Computed values

## hydrogenated amorphous silicon carbonitride (a-SiCN:H, 39 at.% H, Si₃₆N₂₂C₂₈H₅₄ cell), reaction Si-C + H2 → Si-H + H-C of one molecule with one Si-C bond, at one 1.92 Å Si–C linkage selected for a low-energy saddle point, target Si bonded to 2 N and 2 C, leaving C to 1 H and 3 Si, with Si–C–X angles of 93°, 102° and 146°
transition-state theory on r2SCAN+rVV10 results
remark: not checked against measurements; the glass is a bond-switching model; other bonds change too; no tunnelling or back reaction
decadic logarithm of the kinetic prefactor in s⁻¹ with the zero-point vibrational term at 25 °C: 9.5
log10(k/s⁻¹) at 400 °C, with the molecule already next to the bond: -4.6
base-10 logarithm of the per-bond reaction rate in s⁻¹ under equilibrium with the gas phase (p = 1 bar, T = 400 °C): -6.9
decadic logarithm of the kinetic prefactor in s⁻¹ with the zero-point vibrational term at 400 °C: 9.4
log10(k/s⁻¹) at 900 °C, with the molecule already next to the bond: 1.2
base-10 logarithm of the per-bond reaction rate in s⁻¹ under equilibrium with the gas phase (p = 1 bar, T = 900 °C): -1.1

## amorphous organosilicate dielectric (SiCOH) averaging 0.67 methyl groups per silicon atom (simulated as Si₂₇C₁₈O₄₅H₅₄), reaction Si-O + NH3 → Si-NH2 + H-O of one molecule with one Si-O bond, for cleavage of one 1.63 Å bond selected for a low transition-state energy, where the attacked Si has 4 O neighbors and the departing O has 2 Si neighbors, with an Si–O–Si angle of 126°
transition-state theory on r2SCAN+rVV10 results
remark: not checked against measurements; the glass is a bond-switching model; no tunnelling or back reaction
decadic logarithm of the kinetic prefactor in s⁻¹ with the zero-point vibrational term at 25 °C: 11.1
log10(k/s⁻¹) at 400 °C, with the molecule already next to the bond: 0.6
base-10 logarithm of the per-bond reaction rate in s⁻¹ under equilibrium with the gas phase (p = 1 bar, T = 400 °C): -2.4
decadic logarithm of the kinetic prefactor in s⁻¹ with the zero-point vibrational term at 400 °C: 10.7
log10(k/s⁻¹) at 900 °C, with the molecule already next to the bond: 4.7
base-10 logarithm of the per-bond reaction rate in s⁻¹ under equilibrium with the gas phase (p = 1 bar, T = 900 °C): 0.8